compound, space group, system, theory, result
GdPd₂Si(100) surface, Pnma, 11.0 Å thick film, DFT (r2SCAN), WF 4.43 eV
Rb₃S₂Se₂Ta, Fmm2, -, DFT (r2SCAN), ΔHf -1.42 eV/atom
Cu₂GeMgSe₄(100) surface, I4̄2m, 14.3 Å thick film, BEEF-vdW, EA 5.31 eV
BInNiRh₂, P4/mmm, -, HSE03, isotropic shear modulus μ (Hill approximation) 93.95 GPa; Hill-averaged Young's modulus 244.6 GPa; elastic tensor component C11 391.1 GPa; elastic tensor component C12 131.6 GPa; elastic tensor component C13 117.2 GPa; elastic tensor component C33 344.0 GPa
Cd₂MgO₆Zn₃, P31m, -, SevenNet-0 (machine-learned potential), "elastic tensor component C44 28.61 GPa; Poisson's ratio (Voigt–Reuss–Hill average) 0.372; longitudinal sound speed in the polycrystalline material 5.381 km s⁻¹; speed of sound (shear waves, polycrystal) 2.430 km s⁻¹; ΘD (elastic) 340.0 K"
Mg2LaAs2, P-3m1, "(10-11) surface, 10.0 Å film", DFT-PBEsol, WF 4.34 eV
Cu₂O₂ScSe₂Y, P4mm, "Pb_Y defect, 1/4 substitution", r2SCAN+SOC, substitution energy E_sub 6.18 eV
Bi₂Se₃ (bismuth selenide), R3̄c, "(0001) surface, 6.5 Å thick film", PET-MAD-S 1.6 (machine-learned potential), surface energy per unit area 0.32 J m⁻²